DFT results

According to ωB97M-V/C-PCM//B3LYP-D4, Si–N bond scission by NH4⁺/HF2⁻ in water for the Si(OH)F2-NHSiH3 cluster model of silicon nitride (3 additional explicit water molecules, 1 M preassociated etchant, associative pathway) (remark: this method missed its lab check) has a Gibbs free energy of the third intermediate (adduct) relative to the separated reactants at 25 °C of -14.2 kJ/mol, a relative Gibbs free energy of transition state 4 at 25 °C (Si–N bond cleavage and H transfer, separated reactants = 0) of 2.2 kJ/mol and a ΔG(separated reactants → product complex) at 25 °C of -37.1 kJ/mol.
According to PBE0-D3(BJ)/SMD//B3LYP-D4, the aqueous cleavage of the Si-N bond of Si(OH)3-N(CH3)SiH3 (a cluster model of SiCN) by F⁻ (3 further explicit waters, etchant at 1 mol/L, associative path) (remark: this method missed its lab check) has a Gibbs free energy of the third intermediate (adduct) relative to the separated reactants at 25 °C of 39.5 kJ/mol, a Gibbs free energy of the fourth transition state (Si-N bond cleavage) relative to the separated reactants at 25 °C of 43.8 kJ/mol and a ΔG(separated reactants → product complex) at 25 °C of -12.1 kJ/mol.
According to r2SCAN-D4/SMD//B3LYP-D4, the H3PO4-aided aqueous reaction of water with the SiCN model cluster SiF3-NHSi(CH3)3 that breaks the Si–N bond (3 extra explicit H2O, [etchant] = 1 M, associative pathway) (remark: this method missed its lab check) has a Gibbs free energy of the third intermediate (adduct) relative to the separated reactants at 25 °C of -42.1 kJ/mol, a ΔG_TS4 relative to infinitely separated reactants (Si-O broken, 2 H transferred), 25 °C of 11.4 kJ/mol, a ΔG for forming the fourth intermediate, an adduct, from the isolated reactants at 25 °C of -9.2 kJ/mol, a G(TS5, Si–N cleavage) − G(separated reactants) at 25 °C of 6.2 kJ/mol and a ΔG(separated reactants → product complex) at 25 °C of -60.7 kJ/mol.
At the PBE0-D3(BJ)/SMD//B3LYP-D4 level, aqueous-phase rupture of the Si–O linkage in Si(OH)F2-OSi(OH)3, a cluster mimicking SiO2, by a pair of HF molecules (3 additional explicit water molecules, 1 M preassociated etchant, associative pathway) (remark: this method missed its lab check) shows a Gibbs free energy of the third intermediate (adduct) relative to the separated reactants at 25 °C of 7.5 kJ/mol, a ΔG for forming the fourth intermediate, an adduct, from the isolated reactants at 25 °C of -1.9 kJ/mol, a G(TS5, Si–O cleavage) − G(separated reactants) at 25 °C of 13.1 kJ/mol and a ΔG(separated reactants → product complex) at 25 °C of -3.6 kJ/mol.
According to r2SCAN-D4/SMD//B3LYP-D4, the aqueous cleavage of the Ti-O bond of Ti(OH)3-OTi(OH)3 (a cluster model of TiO2) by H3PO4 (1 further explicit water, etchant at 1 mol/L, a path on which the metal first binds the new group) (remark: this method missed its lab check; includes the metal's uptake of water; the metal may hold too few waters; forms with a further bridge, which can be much lower, were left out) has a relative Gibbs energy of IM3 (bond unbroken, new non-aqua ligand on the metal center, separated reactants = 0, 25 °C) of -18.5 kJ/mol and a ΔG(separated reactants → product complex) at 25 °C of -4.6 kJ/mol.
According to LC-ωPBE-D3(BJ)/SMD//B3LYP-D4, Si-N bond breaking by acid hydrolysis (H3O⁺ in water, Si3N4 cluster model SiF3-NHSiH3) (2 extra explicit H2O, [etchant] = 1 M, associative pathway) (remark: this method missed its lab check) has a Gibbs free energy of the third intermediate (adduct) relative to the separated reactants at 25 °C of -4.8 kJ/mol, a relative Gibbs free energy of transition state 4 at 25 °C (Si–O bond cleavage and H transfer, separated reactants = 0) of 33.7 kJ/mol, a ΔG for forming the fourth intermediate, an adduct, from the isolated reactants at 25 °C of 2.3 kJ/mol, a Gibbs energy of the fifth transition state relative to the separated reactants (Si-N breaks and 2 H transfers, 25 °C) of 31.7 kJ/mol and a ΔG(separated reactants → product complex) at 25 °C of -38.2 kJ/mol.
According to LC-ωPBE-D3(BJ)/SMD//B3LYP-D4, the aqueous cleavage of the Si-N bond of Si(CH3)2(NH2)-NHSiH3 (a cluster model of SiCN) by H2F3⁻ (3 further explicit waters, etchant at 1 mol/L, associative path) (remark: this method missed its lab check) has a Gibbs free energy of the third intermediate (adduct) relative to the separated reactants at 25 °C of -6.6 kJ/mol and a ΔG(separated reactants → product complex) at 25 °C of -52.3 kJ/mol.
At the ωB97M-V/C-PCM//B3LYP-D4 level, hydrolysis of the Si–O bond in the SiO2 cluster model SiF3-OSi(OH)3 by H2O in aqueous solution (associative route in pure H₂O, 2 explicit waters in addition to the reactants) (remark: this method missed its lab check) shows a Gibbs free energy of the third intermediate (adduct) relative to the separated reactants at 25 °C of 27.9 kJ/mol, a Gibbs free energy of the fourth transition state (Si-O bond cleavage) relative to the separated reactants at 25 °C of 35.8 kJ/mol and a ΔG(separated reactants → product complex) at 25 °C of 22.8 kJ/mol.
According to PBE0-D3(BJ)/SMD//B3LYP-D4, the aqueous cleavage of the Si-O bond of Si(OH)F2-OSi(OH)3 (a cluster model of SiO2) by HO2⁻ (keeping its O-O bond) (3 further explicit waters, etchant at 1 mol/L, associative path) (remark: this method missed its lab check) has a Gibbs free energy of the third intermediate (adduct) relative to the separated reactants at 25 °C of 10.5 kJ/mol and a ΔG(separated reactants → product complex) at 25 °C of -38.5 kJ/mol.
According to LC-ωPBE-D3(BJ)/SMD//B3LYP-D4, the Si–N scission reaction between F⁻ and a water-solvated silicon nitride cluster (SiF3-NHSi(NH2)3) (3 extra explicit H2O, [etchant] = 1 M, associative pathway) (remark: this method missed its lab check) has a Gibbs free energy of the third intermediate (adduct) relative to the separated reactants at 25 °C of -0.8 kJ/mol, a Gibbs free energy of the fourth transition state (H transfer) relative to the separated reactants at 25 °C of 13.6 kJ/mol, a ΔG for forming the fourth intermediate, an adduct, from the isolated reactants at 25 °C of -49.0 kJ/mol, a G(TS5, Si–N cleavage) − G(separated reactants) at 25 °C of -16.9 kJ/mol and a ΔG(separated reactants → product complex) at 25 °C of -42.8 kJ/mol.
According to LC-ωPBE-D3(BJ)/SMD//B3LYP-D4, the Zr–O cleavage reaction Zr(OH)3–OSi(OH)3 + H2O2 in water (zirconium silicate cluster model, O–O bond unbroken) (1 M etchant, 3 more waters treated explicitly, bond from the metal to the incoming group forms first) (remark: this method missed its lab check; includes the metal's uptake of water; the metal may hold too few waters; forms with a further bridge, which can be much lower, were left out) has a relative Gibbs energy of IM3 (bond unbroken, new non-aqua ligand on the metal center, separated reactants = 0, 25 °C) of -48.5 kJ/mol, a ΔG(isolated reactants → TS4 with 2 H transfers) at 25 °C of -9.6 kJ/mol, a G(INT4) − G(separated reactants), bond intact, new non-aqua group on the metal, 25 °C of -12.8 kJ/mol, a G(TS5, Zr–O cleavage) − G(separated reactants) at 25 °C of 6.4 kJ/mol and a ΔG(separated reactants → product complex) at 25 °C of -15.9 kJ/mol.